Computed values

Compound; Case; Theory; Remark; Lowest segregation energy, referenced to a substitutional site in bulk Mo (negative values favour segregation) [eV]
Re at the Σ17 (530)[001] symmetric tilt boundary in bcc Mo; solute coverage of one atom per 0.87 nm²; PBEsol; the same calculation in r2SCAN missed its lab check; -0.31